DFT results

We ran r2SCAN on NdLiOSe (P4/nmm) and found that its electron mass (in the ab plane) is 0.34 m_e and its electron mass (along c) is 1.6 m_e.

When VSe2 (Cmce) is calculated with r2SCAN+rVV10, the electron mass (along b) is 0.82 m_e and the electron mass (along a) is 0.91 m_e.

When TiAg2RbF8 (P-1) is calculated with r2SCAN, the electron mass (at 10° from [1−11]) is 2.4 m_e and the electron mass (at 22° from the normal to the ac plane) is 9.0 m_e.

When SnPd2Ti2Ge (Pm) is calculated with r2SCAN, the electron mass (along b) is 1.1 m_e, the electron mass (at 6° from [101]) is 1.1 m_e and the electron mass (at 6° from [10−1]) is 1.1 m_e.

When Rb2SbBrCl6 (P-1) is calculated with r2SCAN+rVV10, the electron mass (at 15° from [1−1−1]) is 0.31 m_e, the electron mass (at 23° from the normal to the bc plane) is 0.69 m_e and the electron mass (at 6° from [01−1]) is 2.3 m_e.

We ran r2SCAN+rVV10 on V2O5 (P21/c) and found that its electron mass (along b) is 0.74 m_e, its electron mass (at 20° from the normal to the bc plane) is 0.87 m_e and its electron mass (at 20° from c) is 3.6 m_e.

When Bi5AgSr8 (I-4) is calculated with r2SCAN+rVV10, the electron mass (in the ab plane) is 2.0 m_e and the electron mass (along c) is 3.0 m_e.

We ran r2SCAN on Ta6Sr3Si4O26 (P-62m) and found that its electron mass (in the ab plane) is 45 m_e and its electron mass (along c) is 0.40 m_e.